Simulation summary

Crystal & Case & Theory & Remark & ΔγGB (specific resistance change from the clean GB) [fΩ m²] & Specific resistance [fΩ m²] & ⟨R⟩, average electron reflection probability [%] & Landauer G/A [×10¹⁵ S/m²] \\
\hline
interstitial O at the Σ3 (112)[1-10] symmetric tilt grain boundary in L12 Al3Sc & 1.22 solute atoms per nm² & LAK + Landauer transport & the same calculation in r2SCAN missed its lab check on pure metals' clean boundaries; may not be converged & -0.010 & 1.76 & 49.7 & 0.2822 \\
C at the Σ3 (111)[1-10] symmetric tilt grain boundary (coherent twin) in fcc Ir & interstitial, 5.21 solute atoms per nm² & PBEsol + SOC + Landauer transport & the same calculation in r2SCAN missed its lab check on pure metals' clean boundaries; the solute hardly binds there; the solute's site lies off the boundary plane; may not be converged & 0.187 & 0.325 & 37.1 & 1.141 \\
S impurity at the bcc W Σ5 (310)[001] symmetric tilt GB & interstitial segregant, 1.26 atoms/nm² of boundary & PBEsol + Landauer transport & the same calculation in r2SCAN missed its lab check on pure metals' clean boundaries; may not be converged & 0.080 & 1.11 & 51.4 & 0.4628 \\
nickel at a Σ7 (0001) twist boundary in hexagonal close-packed ruthenium & substitutional at Ru site, 2.26 solute atoms/nm² & r2SCAN + Landauer transport & this method missed its lab check on pure metals' clean boundaries; the solute changed the boundary's structure; may not be converged & 0.007 & 0.635 & 51.7 & 0.8146 \\
N at the Σ17 (410)[001] symmetric tilt grain boundary in fcc Cu & interstitial segregant, 3.79 atoms/nm² of boundary & LAK + Landauer transport & the same calculation in r2SCAN missed its lab check on pure metals' clean boundaries; may not be converged & 0.537 & 0.670 & 43.2 & 0.6442 \\
F impurity in a Σ3 [1-10](112) symmetric tilt boundary of FCC Al & substitutional at Al site, 1.28 solute atoms/nm² & PBEsol + Landauer transport & the same calculation in r2SCAN missed its lab check on pure metals' clean boundaries; may not be converged & 0.072 & 0.368 & 35.5 & 0.9637 \\
Ti at the Σ7(321)[-111] symmetric tilt GB in fcc Rh & substitutional at Rh site, 3.7 solute atoms/nm² & LAK + Landauer transport & the same calculation in r2SCAN missed its lab check on pure metals' clean boundaries; the solute hardly binds there; the solute's site lies off the boundary plane; may not be converged & 0.13 & 0.624 & 59.2 & 0.9484 \\
Cl substituting for Cu at the Σ5 (310)[001] symmetric tilt grain boundary in θ-CuAl2 & solute coverage 2.2 atoms/nm² & LAK + Landauer transport & the same calculation in r2SCAN missed its lab check on pure metals' clean boundaries; may include another fault beside the boundary; the solute changed the boundary's structure; may not be converged & 0.762 & 1.29 & 53.8 & 0.4186 \\
Cu substituting for Si at the Σ9 (221)[1-10] symmetric tilt grain boundary in fluorite CoSi2 & 0.79 solute atoms per nm² & PBEsol + Landauer transport & the same calculation in r2SCAN missed its lab check on pure metals' clean boundaries; may not be converged & -0.060 & 1.84 & 60.1 & 0.3273 \\